Within DFT-r2SCAN, an O atom (of a hydroxyl; neighbours Ga at 1.92 Å (which has 4 O), In at 2.21 Å (5 O); H at 0.992 Å; 0.99 Å from the defect) at interstitial H (charge -1; as a hydroxyl; nearest metals Ga at 2.5 Å, Zn at 2.7 Å, In at 2.8 Å, In at 3.1 Å and In at 3.1 Å) in underdense amorphous InGaZnO4 of density 4.75 g/cm³ (remark: such values missed their lab check; a learned potential made the glass; metals trap two of the electrons, and in HSE06 such forms are almost never as stable as charge +1; includes a lasting rearrangement of the glass) is found to have a quadrupole coupling C_Q of ¹⁷O of 6.45 MHz and a field-gradient asymmetry η of 0.63.

An O atom (bonded to 3 In and 1 Zn; 3.74 Å from the defect) at an O vacancy (charge +2; the missing O was bonded to 2 In and 2 Zn; nearest metals Zn at 2.3 Å, In at 2.6 Å, Zn at 2.8 Å, In at 2.8 Å and Ga at 3.1 Å) in amorphous In-Ga-Zn oxide (In:Ga:Zn = 5:1:3) was studied in LAK on r2SCAN geometries (remark: such values missed their lab check; a learned potential made the glass; includes a lasting rearrangement of the glass), where its quadrupole coupling C_Q of ¹⁷O equals 1.55 MHz.